{"formula": "CaGa2Al2", "sg": "I4/mmm", "case": "r²SCAN geometry", "xc": "r2SCAN", "vF (Fermi-surface average) [×10⁵ m/s]": 8.11}